DFT-LDA gives WMn2Pt in P4/mmm, tetragonal (uniaxial [110] strain of +0.8%) an atomic volume of 12.7 Å³/atom.

HSE06 hybrid DFT predicts that Cu4As in I4/m, tetragonal (remark: without LO-TO splitting) has a maximum zone-center phonon frequency (no LO-TO splitting) of 193 cm^-1.